O$_2$ on trimethylsilylated α-cristobalite SiO$_2$(101) (2.4 OSiMe3 and 2.4 OH per nm²), non-dissociative adsorption, θ = 0.61 nm⁻² / r2SCAN+rVV10 (remark: one of several forms of this termination; at best metastable, as a reacted form is lower in r2SCAN+rVV10) / nearest nonbonded approach of adsorbate O to surface H: 2.68 Å / largest Δd(O-O) on adsorption: 0.000 Å